Q: What does r2SCAN+rVV10 give for SrCa3Sb4S8F4 in P1?
A: The volume is 21.4 Å³ per atom.

Q: What does Boltzmann equation in r2SCAN+U, with Ni's mass set to 235 give for Cs3NiO4 in #2 (temperature: 300, mass of: Ni, mass: 235.0)?
A: The mean width of the phonons, as a share of their frequency, at 300 K by the Boltzmann equation in r2SCAN+U, with one element's mass changed is 6.11 %, the share of the lattice thermal conductivity that is tunnelling between modes at 300 K by the Boltzmann equation in r2SCAN+U, with one element's mass changed is 18.31 %, the share of the heat-carrying phonons' scattering that is by four-phonon collisions at 300 K by the Boltzmann equation in r2SCAN+U, with one element's mass changed is 13.5 % and the free path beyond which half of the heat is carried at 300 K by the Boltzmann equation in r2SCAN+U, with one element's mass changed is 6.6 nm.